1. Cd(0001) on KBr(001) (rock salt structure): r2SCAN+rVV10 interfacial distance 3.58 angstrom
2. Ir(001) on HfO2(101) (tetragonal zirconia structure): r2SCAN+rVV10 interfacial distance 1.38 angstrom
3. Ag(111)/Hf-terminated SrHfO3(101) (orthorhombic perovskite type) interface: r2SCAN+rVV10 interfacial distance 2.31 angstrom
4. Rh(001)/SrO(110) (rock salt type) interface: r2SCAN+rVV10 interfacial distance 2.29 angstrom
5. Ag(111)/Al2O3(11−20) (corundum structure) interface: r2SCAN+rVV10 interfacial distance 2.21 angstrom
6. Au(111)/Ta2O5(100) (B-type pentoxide type) interface: r2SCAN+rVV10 interfacial distance 2.52 angstrom
7. RuAl(110)/AlF3(01−12) (rhombohedral trifluoride type) interface: r2SCAN+rVV10 interfacial distance 2.15 angstrom
8. Ru(0001)/ThO2(111) (fluorite type) interface: r2SCAN+rVV10 interfacial distance 1.85 angstrom
9. Pt(111)/SrO(110) (rock salt type) interface: r2SCAN+rVV10 interfacial distance 2.35 angstrom
10. Co(0001)/CaSnO3(001) (orthorhombic perovskite type) interface: r2SCAN+rVV10 interfacial distance 1.24 angstrom
11. Ag(001) on Sn-ended SrSnO3(010) (orthorhombic perovskite structure): r2SCAN+rVV10 interfacial distance 2.10 angstrom
12. Pt(001)/BaO(110) (rock salt type) interface: r2SCAN+rVV10 interfacial distance 2.30 angstrom
13. Au(111)/Sr-terminated SrHfO3(101) (orthorhombic perovskite type) interface: r2SCAN+rVV10 interfacial distance 2.57 angstrom
14. Mo(110)/Sc2Si2O7(111) (thortveitite type) interface: r2SCAN+rVV10 interfacial distance 1.52 angstrom
15. Cu(001) on HfGeO4(001) (scheelite structure): r2SCAN+rVV10 interfacial distance 1.50 angstrom
16. Pt(001) on Sr-ended SrZrO3(101) (orthorhombic perovskite structure): r2SCAN+rVV10 interfacial distance 2.39 angstrom
17. Pd(001) on Ta2O5(100) (B-type pentoxide structure): r2SCAN+rVV10 interfacial distance 1.89 angstrom
18. NiAl(110) on Al2O3(0001) (corundum structure): r2SCAN+rVV10 interfacial distance 1.94 angstrom
19. Cr(110)/Na2O(111) (antifluorite type) interface: r2SCAN+rVV10 interfacial distance 2.99 angstrom
20. Cu(001)/ZrO2(001) (baddeleyite structure) interface: r2SCAN+rVV10 interfacial distance 1.64 angstrom
21. Au(001)/SnO2(101) (rutile type) interface: r2SCAN+rVV10 interfacial distance 1.94 angstrom
22. Ni(111)/HfO2(210) (polar orthorhombic hafnia structure) interface: r2SCAN+rVV10 interfacial distance 1.61 angstrom
23. W(110) on ZrO2(101) (tetragonal zirconia structure): r2SCAN+rVV10 interfacial distance 1.52 angstrom
24. TiAl(101) on MgF2(100) (rutile structure): r2SCAN+rVV10 interfacial distance 1.97 angstrom
25. Ni(111)/ZnF2(110) (rutile type) interface: r2SCAN+rVV10 interfacial distance 1.91 angstrom
26. Nb(110)/LaScO3(100) (orthorhombic perovskite type) interface: r2SCAN+rVV10 interfacial distance 1.51 angstrom
27. TiAl(101)/TiO2-terminated SrTiO3(001) (cubic perovskite type) interface: r2SCAN+rVV10 interfacial distance 1.40 angstrom
28. Ni(111)/YF3(010) (β-YF3 type) interface: r2SCAN+rVV10 interfacial distance 2.22 angstrom
29. In(101)/LiTaO3(10−10) (lithium niobate type) interface: r2SCAN+rVV10 interfacial distance 2.11 angstrom
30. Mo(110)/SnO2(110) (rutile type) interface: r2SCAN+rVV10 interfacial distance 1.51 angstrom
31. Os(0001)/ZrO2(−111) (baddeleyite structure) interface: r2SCAN+rVV10 interfacial distance 1.94 angstrom
32. Rh(001) on LaPO4(010) (monazite structure): r2SCAN+rVV10 interfacial distance 1.96 angstrom